DFT results

Q: What does r²SCAN give for H interstitial in 4:1:1 (In:Sn:Zn) amorphous In-Sn-Zn oxide (defect charge -1, H bridging two In at 1.85 and 2.27 Å, H to nearest O 2.66 Å) (remark: a learned potential made the glass; this method's wavenumbers just missed their lab check)?
A: The highest harmonic wavenumber of H is 1411 1/cm and the net atomic charge of H from Bader analysis is -0.45 e.